According to DFT-r2SCAN, a (101) slab of La3Cu4P4O2 (I4/mmm, tetragonal) (d_slab = 3.9 Å) (remark: doubtful) has a vacuum work function of 4.36 eV.
At the DFT-HSE06 level, a (001) slab of LaScIn (P4/nmm, tetragonal) (d_slab = 7.8 Å) shows a vacuum work function of 2.52 eV.